Q: What does RPBE on r²SCAN geometries give for the recoil ejection of HfCl from the surface of non-crystalline HfO2 bearing 6.7 OH nm⁻², then with Cl in place of OH at 0.8 nm⁻² (outward momentum normal to the surface imparted to the entire HfCl moiety, attached via 6 Hf–O bonds with its Hf lying 2.19 Å beneath the topmost atom, 1.19 nm² simulation cell, 0 K) (remark: not checked against measurements; a learned potential made the glass)?
A: The rigid separation energy of neutral HfCl from the surface (no atoms relaxed) is 18.32 eV.

Q: What does r2SCAN meta-GGA give for an extra Y atom in amorphous NbN (relaxed from the largest voids, mean over sites) (remark: a learned potential made the glass)?
A: The q_Bader(Y) at the energy minimum is 1.80 e, the volume enclosed by the zero-flux surfaces around Y at its equilibrium site is 12.8 Å3, the on-site magnetic moment of yttrium in its relaxed configuration is 0 μ_B and the distance from Y to its nearest neighbor at rest is 2.27 angstrom.

Task: estimate the HSE06 hybrid DFT result for Y substituting for Ti (Y_Ti) in rhombohedral BaO3Ti (using elemental reference phases for the atomic chemical potentials) (remark: a hybrid suits this metal reservoir poorly; not checked against measurements).
Answer: formation energy with the Fermi level at midgap 0.63 eV, lowest-formation-energy charge state at midgap -1 e, defect formation energy at the valence band maximum (q = +1) 1.21 eV and defect formation energy at the valence band maximum (q = -1) 2.71 eV

Q: What does HSE06 hybrid DFT give for S substituting for C next to P substituting for Si (S_C–P_Si) in 4H-CSi [P63mc] (ground-state configuration in each charge state) (remark: not checked against measurements)?
A: The P_min (q = +1, E_F at VBM), lowest principal value of the elastic dipole tensor P_ij (P > 0 for expansion) is 8.1 eV, the intermediate principal component of the defect elastic dipole in charge state +1, Fermi energy at the valence-band maximum, positive for a defect that expands the host is 12.6 eV and the P_1 in the +1 charge state for E_F = E_v (elastic dipole principal values ordered P_1 ≥ P_2 ≥ P_3, positive for dilatation of the crystal) is 21.3 eV.

Task: estimate the r²SCAN+rVV10 result for the band of the antisymmetric N-H stretch of weakly hydrogen-bonded NH2 bonded to Hf and Si (the higher in wavenumber of 2 such; one mode per cell) at the reacting site after the step N-H* + N-Hf(NH2)3* → (N)2Hf(NH2)2* + NH3 (earlier: HfCl4 binds at N-H and loses Cl as HCl, then NH3 replaces the grafted group's Cl with NH2, releasing HCl (three times)) on β-Si3N4(0001) with 6.0 NH2/nm² and 6.0 NH/nm² (A_cell = 1.5 nm²) (remark: such values missed their lab check in r2SCAN+rVV10; the product may have lower forms).
Answer: band position (harmonic approximation) 3556 1/cm and ν̃_harm with H replaced by ²H 2616 1/cm

Task: estimate the r²SCAN+rVV10 result for an Zn-for-Sn substitution with an adjacent S vacancy in isolated monolayer 1T-SnS2 (remark: a lower bound, as the guest's own compounds aren't counted; not checked against measurements).
Answer: formation enthalpy of the neutral defect, ΔH_f(q = 0), Sn-rich, Zn chemical potential set by hcp Zn 0.79 eV and formation enthalpy of the neutral defect, ΔH_f(q = 0), S-rich, Zn chemical potential set by hcp Zn 0.10 eV

Q: What does r²SCAN+rVV10 give for the band of the antisymmetric C-H stretch of CH3 bonded to N (2 modes per cell) at the reacting site after the step NMe2* → MeN=CH2* + H* (earlier: NMe2 is adsorbed alone) on clean Ru(0001) (A_cell = 1.0 nm²) (remark: such values missed their lab check in r2SCAN+rVV10; the product may have lower forms)?
A: The ν̃_harm of the band's lowest-wavenumber component is 3016 1/cm and the ν̃_harm of the band's highest-wavenumber component is 3048 1/cm.

Task: estimate the ωB97M-V/SMD//B3LYP-D4 result for TS3 for H2O2 oxidation of the Ge–Se bond in GeH2(OH)–SeGeH3, a GeSe cluster model, in aqueous solution (3 further explicit waters, etchant at 1 mol/L, multistep oxidation; at this point: Ge-O forms, Ge-Se breaks and H transfer).
Answer: Wiberg bond index (WBI) for the Ge-Se bond to the departing group 0.66, charge of the central Ge in Knizia's intrinsic atomic orbital scheme 0.92 e, charge of the departing Se atom in the intrinsic atomic orbital basis 0.50 e and Wiberg bond index of the forming Ge–O bond 0.45

Q: What does r2SCAN meta-GGA give for K migration by the vacancy mechanism in RhSi [Pnma] (on Si's site, paired with a vacancy of Si, axes b < a < c)?
A: The Bader atomic charge of potassium in the transition-state configuration is 0.61 e, the K magnetic moment at the saddle point is 0 μ_B, the transition-state relaxation volume is 18.3 Å3, the closest K-Rh contact in the saddle-point configuration is 2.51 angstrom and the closest K-Si contact in the saddle-point configuration is 2.92 angstrom.

Q: What does r2SCAN meta-GGA give for heavily Cd-doped GaAlAs2 (P-4m2) with 3.12% substitution on the Al sublattice (3.4×10²⁰ cm⁻³) (ordered alloy, periodically repeated neutral dopants, lattice constants fixed at the undoped r2SCAN values, no SOC) (remark: not checked against measurements)?
A: The undoped-host Γ-valley offset E_Γ − E_c is 0.074 eV, the change with doping in the energy of the zone-centre valley relative to the conduction band edge is -0.006 eV, the energy of the conduction-band valley at fractional position 0.94 along the Γ→M line relative to the conduction-band minimum, undoped host is 0.304 eV and the change on doping of the conduction-band valley energy at 0.94 from Γ to M relative to E_C is 0.011 eV.

Task: estimate the r2SCAN meta-GGA result for an O atom (bonded to 4 In at 2.15 to 2.20 Å) in amorphous oxide of In and Zn in the atomic ratio 1:2 (non-defective cell, melt-quench realization 4) (remark: such values missed their lab check; a learned potential made the glass).
Answer: nuclear quadrupole coupling constant C_Q of ¹⁷O -0.48 MHz and quadrupolar asymmetry 0.63

Task: estimate the r2SCAN meta-GGA result for oxygen interstitial near the heterointerface of an amorphous ZrO2 film on amorphous Al2O3 (a-Al2O3, 2.6 Å from interface 2, bonding 2 Al + 1 O (charge +2) / 3 Al (charge -2), E_F = E_v of a-ZrO2, vs. the O2 molecule) (remark: one site in one model; the defect moves or rebonds away from this site; not converged with the cell's size; its depth differs with its charge; not checked against measurements).
Answer: ΔH_f (q = -2) 3.34 eV

Q: What does ωB97M-V//ωB97X-D3(BJ) (ωB97X-V for some structures) give for ReCl5 + SiH2I2 → ReCl4I + SiH2ClI (gas-phase ligand exchange) (remark: not checked against measurements; strong spin-orbit coupling is left out)?
A: The enthalpy of activation at 298 K (triplet pathway, from separated reactants) is 49.9 kJ mol⁻¹.

Q: What does PBE0-D3(BJ) on r²SCAN+rVV10 geometries give for the reaction Ge-Se + NH3 → Ge-NH2 + H-Se of one molecule with one Ge-Se bond in amorphous phase of GeSe (single representative bond, d(Ge–Se) = 2.4 Å, ∠Ge–Se–Ge = 94°, attacked Ge bonded to 2 Se + 2 Ge, leaving Se to 2 Ge) (remark: a learned potential made the glass)?
A: The theoretical band gap at Γ of the host cell before the molecule is added is 1.92 eV, the theoretical E_g (supercell, Γ, pre-reaction complex) is 1.83 eV and the theoretical band gap E_g of the simulation cell (Γ point, product) is 1.81 eV.

Q: What does r2SCAN meta-GGA give for an extra Ag atom in hydrogenated amorphous carbon (a-C:H) with 36% H (charge +1, mean over cells' lowest sites) (remark: the glass is a bond-switching model)?
A: The QTAIM charge of Ag is 0.52 e and the total magnetization is 0.0 μ_B.

Q: What does RPBE//r²SCAN+rVV10 give for the reaction 1/2 F2(g) → F(surface) on initially bare Si(111), with adatoms and rest atoms (2×2), after adsorbing 5.2 F per nm² (1.53 nm² cell) (remark: r2SCAN+rVV10 missed its lab check on metals; a rebuilt layer, which a real surface needn't reach)?
A: The mean energy change of the reaction on going from zero to this coverage is -4.32 eV and the coverage-averaged reaction energy, 3.9 nm⁻² → this coverage is -4.09 eV.